Simulation summary

Fr3Ag3Sb2 in R-3m, substitutional Cd on the Ag site (CdAg), 1 in every 12 substituted by PBEsol (remark: doubtful) -> substitution energy 0.44 eV
cubic RbCdF3 in Pm-3m, In substituting for Cd, 1 in 7 by WC (remark: doubtful: it includes the strain energy of another functional's geometry) -> substitution energy 0.17 eV
Ta2GaC MAX phase in P63/mmc, Zn substituting for Ga, 1 in 8 by r2SCAN -> substitution energy 0.40 eV
V4SnC2Se in P-6m2, substitutional P on the C site (P(C)), 1 in every 8 substituted by r2SCAN-L (remark: doubtful: it includes the strain energy of another functional's geometry) -> substitution energy 0.43 eV
BeZn4S5 in I-4m2, substitutional Cu on the Zn site (CuZn) (site 2 of 2), 1 in every 20 substituted by MACE-MPA-0 (machine-learned potential) -> substitution energy 1.28 eV
Ru2Al3 in I4/mmm, substitutional Ag on the Ru site (AgRu), 1 in every 10 substituted by r2SCAN -> substitution energy 1.77 eV
NiZnAs in F-43m, substitutional Co on the Ni site (CoNi), 1 in every 8 substituted by SCAN (remark: doubtful: it includes the strain energy of another functional's geometry) -> substitution energy 0.69 eV
WVS2Se2 in P1, As substituting for S (site 4 of 4), 1 in 8 by rVV10 -> substitution energy 1.98 eV